Computed values

According to r²SCAN, an O atom (bonded to 1 In and 4 Zn; 3.39 Å from the defect) at interstitial H (charge -1; as a hydroxyl; nearest metals Zn at 2.3 Å, Zn at 2.3 Å, Zn at 2.5 Å, Zn at 2.6 Å and Zn at 2.8 Å) in amorphous phase of In-Ga-Zn-O with 2:1:3 cation stoichiometry (remark: such values missed their lab check; a learned potential made the glass; metals trap two of the electrons, and in HSE06 such forms are almost never as stable as charge +1; includes a lasting rearrangement of the glass) has a quadrupole coupling C_Q of ¹⁷O of 3.38 MHz and a field-gradient asymmetry η of 0.32.
At the HSE level, the complex formed by interstitial O and Si incorporated on the La sublattice in hexagonal La2O3 (charge 0, spin 1/2, about C1 symmetry, nucleus: La with 8 O at 2.40 to 2.80 Å, 2.79 Å from the atom with the most spin, mean of 2 alike) (remark: this charge is never the stable one) shows a net spin on the atom (in its Voronoi cell) of -0.007 electrons, a net p spin on the atom (in its PAW sphere) of -0.001 electrons, a net d spin on the atom (in its PAW sphere) of -0.003 electrons and a net f spin on the atom (in its PAW sphere) of -0.001 electrons.
According to r2SCAN+rVV10, the band of the O-H stretch of hydrogen-bonded OH bonded to two Hf (the higher in wavenumber of 2 such; one mode per cell) at the reacting site after the step O-H* + MoOCl4 → O-MoOCl3* + HCl on hydroxylated (-111) surface of monoclinic HfO2 with 2.3 terminal OH/nm² and 2.3 bridging OH/nm² (1.3 nm² cell) (remark: not checked against measurements; other bonds also changed, which the equation doesn't show; the product may have lower forms) has an infrared intensity (per cell, field normal to the surface) of 15 km/mol.
At the r2SCAN+rVV10 level, the etch step CCl4(g) → CCl3 (on 1 Ag) + Cl (on 3 Ag) (CCl4 breaking its C-Cl bond) on clean Ag(111) slab (1.15 nm² cell) (remark: not checked against measurements) shows an activation barrier (from the adsorbed state) of 0.18 eV, a transition-state energy (relative to the separated reactants) of -0.36 eV, a reverse barrier of 1.56 eV and an overall barrier (largest rise from any state to a later one) of 0.18 eV.
According to r²SCAN, B bound to the Ti vacancy in AlTiN2 (I4_1/amd) (B next to 3 N, one Al atom moved from its own site to a site of Ti) has a vibrational energy ħω of B in the fixed host (lowest of three modes) of 78 meV, a vibrational energy ħω of B in the fixed host (middle of three modes) of 104 meV and a vibrational energy ħω of B in the fixed host (highest of three modes) of 105 meV.
According to r²SCAN, a free-standing 0.49 nm diameter [001] nanowire of Ta2Si (I4/mcm) (6 atoms per repeat, as Ta4Si2) (remark: magnetic here, unlike the bulk, perhaps spuriously) has a mean change in bond length on relaxing from the ideal cut of -2.1 % and a largest distance between nuclei across the wire of 3.3 Å.
According to harmonic transition-state theory on rev-vdW-DF2, the ALD surface step RuCl4* + Al* → RuCl3* + AlCl* on Ru(0001) with 13.8 nm⁻² of preadsorbed Al (1.02 nm² cell) (remark: this method missed its lab check on clean surfaces' barriers; the surface itself rearranges; the barrier may be too low, as DFT didn't follow the whole path; may be too fast, as any rise to the separated fragments isn't counted) has a log10 of the forward rate constant in s⁻¹ (200 °C, per site at unit coverages) of 4.8, a log10 of the forward rate constant in s⁻¹ (300 °C, per site at unit coverages) of 6.3 and a log10 of the forward rate constant in s⁻¹ (400 °C, per site at unit coverages) of 7.4.
At the r2SCAN on r2SCAN+rVV10 geometries level, a surface Cu atom (bonded to 9 Cu, and to O of the adsorbate; 0.1 Å above the adsorbate-free surface's top heavy atom) beside intact adsorbed SiMe3(OH) on bare Cu(111) slab (coverage 1.14 per nm²) shows a Bader charge of Cu (ground state) of 0.16 e and a Bader charge of Cu (with the core hole, counting its charge) of 0.66 e.
According to r²SCAN, interstitial Ar (Ar_i) diffusion in AlTi (P4/mmm) (at the highest saddle for diffusion within the (001) plane, Ar next to 3 Al and 3 Ti, host Al displaced off the lattice sites) (remark: run without spin, though r2SCAN would give the crystal moments; rough, from a coarse k-mesh) has a relaxation volume of 27.7 Å³.
At the HSE06 on r2SCAN geometries level, an O atom (bonded to 2 In, 1 Ga and 1 Zn; 2.92 Å from the defect) at interstitial H (charge -1; as a hydroxyl; nearest metals Zn at 2.4 Å, In at 2.5 Å, Zn at 2.7 Å, In at 2.8 Å and In at 3.0 Å) in amorphous In-Ga-Zn oxide (In:Ga:Zn = 4:1:1) (remark: such values missed their lab check; a learned potential made the glass; it may ionize in a larger cell; metals trap two of the electrons, and in HSE06 such forms are almost never as stable as charge +1) shows a quadrupole coupling C_Q of ¹⁷O of -2.65 MHz.
At the ωB97M(2) with measured sublimation enthalpies level, the reaction Rh(acac)(CO)2(g) + 9/2 chd(g) → Rh(s) + 9/2 C6H6(g) + 4 CO(g) + 2 H2(g) + 3 CH4(g) (acac: acetylacetonate, chd: 1,3-cyclohexadiene) (remark: the same calculation in ωB97M-V missed its lab check) shows a reaction enthalpy at 298 K of -1.24 eV.
According to B2GP-PLYP-D3(BJ)//ωB97X-D3(BJ), dissociative ionization of gaseous BH2(NiPr2) into BH(NiPr2) + H⁺ + 2 e⁻ by electron impact (remark: not checked against measurements) has a thermochemical threshold energy at 0 K of 18.00 eV.
At the r²SCAN level, a Ga atom (bonded to 6 O; 3.47 Å from the defect) at interstitial H (charge -1; as H on metal; nearest metals Ga at 1.6 Å, Ga at 1.9 Å, Ga at 2.9 Å, Ga at 3.0 Å and Ga at 3.4 Å) in amorphous Ga2O3 (remark: such values missed their lab check; a learned potential made the glass; usually not the lowest form at this charge; includes a lasting rearrangement of the glass) shows a quadrupole coupling C_Q of ⁷¹Ga of -18.5 MHz and a field-gradient asymmetry η of 0.83.
According to r²SCAN, a Ga atom (bonded to 3 O and 1 H; to 4 O without the defect; 1.85 Å from the defect) at an O vacancy holding one H (charge +1; as H on metal; the missing O was bonded to 2 Ga and 1 Zn; nearest metals Ga at 1.8 Å, Ga at 1.9 Å, Zn at 2.2 Å, Ga at 2.9 Å and Zn at 3.4 Å) in amorphous In-Ga-Zn oxide (In:Ga:Zn = 1:3:2) (remark: such values missed their lab check; a learned potential made the glass; the sign means little, as η is near 1) has a quadrupole coupling C_Q of ⁷¹Ga of -38.3 MHz and a field-gradient asymmetry η of 0.96.
At the r2SCAN with half a core hole level, an O atom (neighbours Ga at 1.85 Å (which has 4 O), Ga at 1.87 Å (4 O), Ga at 1.91 Å (4 O); 2.35 Å from the defect) at an O vacancy (charge +2; the missing O was bonded to 4 Ga; nearest metals Ga at 2.1 Å, Ga at 2.1 Å, Ga at 2.1 Å, Ga at 2.2 Å and Ga at 3.3 Å) in non-crystalline In-Ga oxide of metal composition In:Ga = 1:2 (1 eV broadening, energy scale calibrated to ZnO's measured peak) (remark: such values missed their lab check; a learned potential made the glass) shows an onset of the O K-edge absorption (where the cross-section reaches 0.25 Mb) of 532.78 eV, a centroid of the O K-edge absorption (over 528 to 548 eV) of 539.47 eV, a peak energy of the O K-edge absorption (1st of 4 peaks) of 536.0 eV, a peak energy of the O K-edge absorption (2nd of 4 peaks) of 539.0 eV, a peak energy of the O K-edge absorption (3rd of 4 peaks) of 542.9 eV and a peak energy of the O K-edge absorption (4th of 4 peaks) of 546.9 eV.
According to optB88-vdW//rev-vdW-DF2, the reaction HCN* → CH* + N* on Pt(111) (remark: not checked against measurements) has a reaction energy (each species adsorbed separately) of -0.36 eV.
At the HSE level, the complex formed by an As vacancy and Mg incorporated on the Ga sublattice in zinc-blende GaAs (F-43m) (in its lowest form at each charge) (remark: the spin is unsure) shows a lowest principal value of the elastic dipole (positive if it expands the crystal) (charge -2, Fermi level at the valence band top) of -14.7 eV, a middle principal value of the elastic dipole (positive if it expands the crystal) (charge -2, Fermi level at the valence band top) of -11.9 eV and a highest principal value of the elastic dipole (positive if it expands the crystal) (charge -2, Fermi level at the valence band top) of 0.1 eV.
At the optB88-vdW//rev-vdW-DF2 level, the reaction SiI* + H* → HI* + Si* on Co/Si-terminated CoSi2(110) (remark: not checked against measurements) shows a reaction energy (each species adsorbed separately) of 1.17 eV.
According to one-shot HSE06 on r2SCAN+rVV10 orbitals and geometries, a freestanding HfO2 membrane with (111) faces and 6 cation layers, derived from the monoclinic P21/c polymorph (bare, doped with 2 La for Hf and 1 O vacancy per 49 Å² cell, dopants in the outermost cation layer) (remark: the same calculation in r2SCAN+rVV10 missed its lab check) has a segregation energy from the film's middle (negative if favorable) of -1.709 eV per La.
At the r2SCAN+rVV10//rev-vdW-DF2 level, MoOI2 adsorbed on Mo/Si-terminated tetragonal MoSi2(110) (remark: the same calculation in rev-vdW-DF2 missed its lab check) shows an adsorption energy (negative if bound) of -5.31 eV and a formation energy (against Mo(s), HI(g), H2O(g) and H2(g)) of -4.50 eV.
At the DD-PBE0 on HSE06 geometries level, the complex formed by an O vacancy and La incorporated on the Hf sublattice in ZrHfO4 (Pc) (polar orthorhombic phase, Hf and Zr in alternate (001) planes, charge 0, spin 1/2, on the O site with 2 Hf and 1 Zr at a mean 2.11 Å, about C1 symmetry, nucleus: O with 1 Hf at 2.10 Å, 2 Zr at 2.13 to 2.26 Å and 1 La at 2.49 Å, 5.95 Å from the atom with the most spin) (remark: the sign means little, as η is near 1) shows a quadrupole coupling eQVzz/h of ¹⁷O of -1.38 MHz.
At the HISS level, substitutional tin (Sn_In) with additional fluorine near the a-HfO2/a-In2O3 heterointerface (3.0 Å into the amorphous In2O3 from interface 1) (remark: one site in one model; a metastable level in HSE06; the same calculation in HSE06 missed its lab check) shows a transition level above valence band of amorphous In2O3 (+1/0) of 1.37 eV.
At the BEEF-vdW on rev-vdW-DF2 geometries level, an ordered monolayer of the thiol C10H5F17S (R-SH → RS* + H*, R = 1H,1H,2H,2H-perfluorodecyl, H* on a surface anion) on clean monoclinic ZrO2(001) (2.48 molecules per nm², 2 per cell) (remark: not checked against measurements; the surface may rebuild to a lower form; includes a rearrangement of the surface) shows a reaction energy per molecule (from the uncoated surface and the gas, negative if favourable) of -1.95 eV.
At the transition-state theory on HSE06-D3(BJ)//r2SCAN+rVV10 with a ωB97M-V cluster correction level, the etch step (*Ge)2(*GeI)GeI + HI(g) → (*Ge)2GeI2 + *GeHI (HI breaking the Ge-Ge dimer bond) on germanium (100) surface in the 2×1 reconstruction with one iodine atom at each end of every dimer (1.28 nm² cell) (remark: r2SCAN+rVV10 missed its lab check on barriers) shows a log10 of the rate of crossing the barrier in s⁻¹ (from the gas at 1 Torr, per free site, 25 °C) of -37.5, a log10 of the rate of crossing the barrier in s⁻¹ (from the gas at 1 Torr, per free site, 250 °C) of -20.2, a log10 of the rate of crossing the barrier in s⁻¹ (from the gas at 1 Torr, per free site, 600 °C) of -10.8, a log10 of the rate constant of crossing the barrier in s⁻¹ (from the adsorbed state, 25 °C) of -31.7, a log10 of the rate constant of crossing the barrier in s⁻¹ (from the adsorbed state, 250 °C) of -12.9 and a log10 of the rate constant of crossing the barrier in s⁻¹ (from the adsorbed state, 600 °C) of -2.9.